Calculated properties

Crystal, Case, Theory, Result
SiF₃–OSiH₃ molecule in water, "reactant state, dash marks the bond to be attacked", ωB97M-V/SMD//B3LYP-D4, Si-O Wiberg bond order (bond to the leaving group) 0.81; intrinsic atomic orbital charge on the central Si 2.16 e; intrinsic atomic orbital charge on the leaving O -1.02 e; HOMO energy -11.712 eV; LUMO energy (may be a diffuse state) 0.612 eV
second transition state for HF-assisted hydrolysis of the Si–O bond in the SiO₂ cluster model SiF₃-OSi(OH)₃ in aqueous solution, "3 further explicit waters, etchant at 1 mol/L, associative path; at this point: 2 H transfers", ωB97M-V/SMD//B3LYP-D4, Si-O Wiberg bond order (bond to the leaving group) 0.67; intrinsic atomic orbital charge on the central Si 2.02 e; intrinsic atomic orbital charge on the leaving O -1.02 e
second intermediate in the aqueous cleavage of the Si-O bond of SiF3-OSi(OH)F2 (a cluster model of SiO2) by F⁻, "3 further explicit waters, etchant at 1 mol/L, associative path; at this point: adduct", ωB97M-V/SMD//B3LYP-D4, Si-O Wiberg bond order (bond to the leaving group) 0.52; intrinsic atomic orbital charge on the central Si 1.96 e; intrinsic atomic orbital charge on the leaving O -1.04 e
second transition state of Si-O bond rupture in the wet etching of SiO₂ by aqueous H₂F₃⁻ (cluster model Si(OSiH₃)(OH)₂-OSiH₃), "3 further explicit waters, etchant at 1 mol/L, associative path; at this point: Si-O breaks and 2 H transfers", ωB97M-V/SMD//B3LYP-D4, Si-O Wiberg bond order (bond to the leaving group) 0.39; intrinsic atomic orbital charge on the central Si 1.91 e; intrinsic atomic orbital charge on the leaving O -0.90 e
first transition state in the aqueous cleavage of the Si-O bond of SiF3-OPO(OH)2 (a cluster model of phosphosilicate glass) by water, "3 further explicit waters, in pure water, associative path; at this point: Si-O forms", ωB97M-V/SMD//B3LYP-D4, Si-O Wiberg bond order (bond to the leaving group) 0.72; intrinsic atomic orbital charge on the central Si 2.10 e; intrinsic atomic orbital charge on the leaving O -0.98 e; Si-O Wiberg bond order (forming bond) 0.19
first intermediate in the aqueous cleavage of the Si-O bond of SiF3-OSi(OSiH3)3 (a cluster model of SiO2) by water, "3 further explicit waters, in pure water, associative path; at this point: adduct", ωB97M-V/SMD//B3LYP-D4, Si-O Wiberg bond order (bond to the leaving group) 0.68; intrinsic atomic orbital charge on the central Si 2.03 e; intrinsic atomic orbital charge on the leaving O -1.02 e
intermediate in the aqueous cleavage of the Si-O bond of Si(OH)3-OAs(OH)2 (a cluster model of arsenic-doped oxide) by OH⁻, "3 further explicit waters, etchant at 1 mol/L, associative path; at this point: adduct", ωB97M-V/SMD//B3LYP-D4, Si-O Wiberg bond order (bond to the leaving group) 0.53; intrinsic atomic orbital charge on the central Si 1.84 e; intrinsic atomic orbital charge on the leaving O -0.97 e
first intermediate in the aqueous cleavage of the Si-O bond of Si(OSiH3)(OH)2-OSiH3 (a cluster model of SiO2) by HF with H3PO4, "3 further explicit waters, etchant at 1 mol/L, its parts already together, associative path; at this point: adduct", ωB97M-V/SMD//B3LYP-D4, Si-O Wiberg bond order (bond to the leaving group) 0.50; intrinsic atomic orbital charge on the central Si 1.90 e; intrinsic atomic orbital charge on the leaving O -0.99 e; Si-F Wiberg bond order (new bond) 0.46
the third transition state in the aqueous cleavage of the Si-O bond of Si(OH)2(O⁻)-OSiH3 (a cluster model of SiO2 in an alkali) by HF with H3O⁺, "3 further explicit waters, etchant at 1 mol/L, its parts already together, associative path; at this point: Si-O breaks", ωB97M-V/SMD//B3LYP-D4, Si-O Wiberg bond order (bond to the leaving group) 0.23; intrinsic atomic orbital charge on the central Si 1.94 e; intrinsic atomic orbital charge on the leaving O -0.86 e
the third intermediate in the aqueous cleavage of the Si-O bond of Si(NHSiH3)2(OH)-OSiH3 (a cluster model of silicon oxynitride) by acid hydrolysis with H3O⁺, "3 further explicit waters, etchant at 1 mol/L, associative path; at this point: adduct", ωB97M-V/SMD//B3LYP-D4, Si-O Wiberg bond order (bond to the leaving group) 0.59; intrinsic atomic orbital charge on the central Si 1.78 e; intrinsic atomic orbital charge on the leaving O -1.02 e
fourth transition state in the aqueous cleavage of the Si-O bond of Si(OSi(OH)3)2F-OSi(OH)3 (a cluster model of SiO2) by water, "3 further explicit waters, in pure water, associative path; at this point: Si-O breaks", ωB97M-V/SMD//B3LYP-D4, Si-O Wiberg bond order (bond to the leaving group) 0.22; intrinsic atomic orbital charge on the central Si 1.97 e; intrinsic atomic orbital charge on the leaving O -0.87 e
second transition state in the aqueous cleavage of the Si-O bond of Si(OSiH3)(OH)2-OSiH3 (a cluster model of SiO2) by HF2⁻ with NH4⁺, "3 further explicit waters, etchant at 1 mol/L, its parts already together, associative path; at this point: H transfer", ωB97M-V/SMD//B3LYP-D4, Si-O Wiberg bond order (bond to the leaving group) 0.44; intrinsic atomic orbital charge on the central Si 1.91 e; intrinsic atomic orbital charge on the leaving O -0.92 e
fourth transition state in the aqueous cleavage of the Si-O bond of Si(NH2)3-OSiH3 (a cluster model of silicon oxynitride) by HF, "3 further explicit waters, etchant at 1 mol/L, associative path; at this point: Si-O breaks", ωB97M-V/SMD//B3LYP-D4, Si-O Wiberg bond order (bond to the leaving group) 0.06; intrinsic atomic orbital charge on the central Si 1.85 e; intrinsic atomic orbital charge on the leaving O -1.06 e
intermediate in the aqueous cleavage of the Si-O bond of Si(CH3)(OH)2-OSi(OH)3 (a cluster model of a low-k organosilicate) by water, "3 further explicit waters, in pure water, associative path; at this point: adduct", ωB97M-V/SMD//B3LYP-D4, Si-O Wiberg bond order (bond to the leaving group) 0.47; intrinsic atomic orbital charge on the central Si 1.78 e; intrinsic atomic orbital charge on the leaving O -1.02 e
intermediate in the aqueous cleavage of the Si-O bond of Si(OH)-O at a bridgehead of the cage Si(OSiH2O)3SiH (a cluster model of SiO2) by OH⁻, "3 further explicit waters, etchant at 1 mol/L, associative path; at this point: adduct", ωB97M-V/SMD//B3LYP-D4, Si-O Wiberg bond order (bond to the leaving group) 0.65; intrinsic atomic orbital charge on the central Si 1.85 e; intrinsic atomic orbital charge on the leaving O -1.01 e
intermediate in the aqueous cleavage of the Si-O bond of Si(OH)3-OCH3 (a cluster model of deposited SiO2) by HF with H3O⁺, "3 further explicit waters, etchant at 1 mol/L, its parts already together, associative path; at this point: adduct", ωB97M-V/SMD//B3LYP-D4, Si-O Wiberg bond order (bond to the leaving group) 0.36; intrinsic atomic orbital charge on the central Si 1.93 e; intrinsic atomic orbital charge on the leaving O -0.57 e; Si-F Wiberg bond order (new bond) 0.54
third transition state in the aqueous cleavage of the Si-O bond of Si(OH)2-O in the ring Si(OH)2O(SiH2O) (a cluster model of strained SiO2) by H3PO4, "3 further explicit waters, etchant at 1 mol/L, associative path; at this point: Si-O breaks and 2 H transfers", ωB97M-V/SMD//B3LYP-D4, Si-O Wiberg bond order (bond to the leaving group) 0.48; intrinsic atomic orbital charge on the central Si 1.87 e; intrinsic atomic orbital charge on the leaving O -1.04 e
second transition state for hydrolysis of the Si–O bond in the SiO₂ cluster model Si(OH)₃-OSiF₃ in water, "3 further explicit waters, in pure water, associative path; at this point: H transfer", ωB97M-V/SMD//B3LYP-D4, Si-O Wiberg bond order (bond to the leaving group) 0.49; intrinsic atomic orbital charge on the central Si 1.89 e; intrinsic atomic orbital charge on the leaving O -1.04 e
first transition state in the aqueous cleavage of the Si-O bond of Si(OH)3-OTi(OH)3 (a cluster model of a silicate of Ti) by acid hydrolysis with H3O⁺, "3 further explicit waters, etchant at 1 mol/L, associative path; at this point: Si-O forms", ωB97M-V/SMD//B3LYP-D4, Si-O Wiberg bond order (bond to the leaving group) 0.71; intrinsic atomic orbital charge on the central Si 1.90 e; intrinsic atomic orbital charge on the leaving O -0.85 e; Si-O Wiberg bond order (forming bond) 0.22
Si(OH)F₂–OSi(OH)₃ molecule in water, "reactant state, dash marks the bond to be attacked", ωB97M-V/SMD//B3LYP-D4, Si-O Wiberg bond order (bond to the leaving group) 0.76; intrinsic atomic orbital charge on the central Si 2.10 e; intrinsic atomic orbital charge on the leaving O -1.03 e; HOMO energy -11.676 eV; LUMO energy (may be a diffuse state) 0.455 eV
second transition state for hydrolysis of the Si–O bond in the SiO₂ cluster model Si(OH)₃-OSi(OH)₃ in water, "2 further explicit waters, in pure water, associative path; at this point: H transfer", ωB97M-V/SMD//B3LYP-D4, Si-O Wiberg bond order (bond to the leaving group) 0.55; intrinsic atomic orbital charge on the central Si 1.89 e; intrinsic atomic orbital charge on the leaving O -1.04 e
the third transition state in the aqueous cleavage of the Si-O bond of Si(OH)2F-OSiH3 (a cluster model of SiO2) by water, "3 further explicit waters, in pure water, associative path; at this point: H transfer", ωB97M-V/SMD//B3LYP-D4, Si-O Wiberg bond order (bond to the leaving group) 0.44; intrinsic atomic orbital charge on the central Si 1.92 e; intrinsic atomic orbital charge on the leaving O -0.92 e
the third intermediate in the aqueous cleavage of the Si-O bond of Si(OH)F2-OSiH3 (a cluster model of SiO2) by water (helped by H2PO4⁻), "3 further explicit waters, etchant at 1 mol/L, associative path; at this point: adduct", ωB97M-V/SMD//B3LYP-D4, Si-O Wiberg bond order (bond to the leaving group) 0.33; intrinsic atomic orbital charge on the central Si 1.97 e; intrinsic atomic orbital charge on the leaving O -0.86 e
first transition state in the aqueous cleavage of the Si-O bond of Si(OH)3-OAl(OH)3⁻ (a cluster model of a silicate of Al) by HF with H3O⁺, "3 further explicit waters, etchant at 1 mol/L, its parts already together, associative path; at this point: Si-F forms", ωB97M-V/SMD//B3LYP-D4, Si-O Wiberg bond order (bond to the leaving group) 0.76; intrinsic atomic orbital charge on the central Si 1.90 e; intrinsic atomic orbital charge on the leaving O -1.07 e; Si-F Wiberg bond order (forming bond) 0.24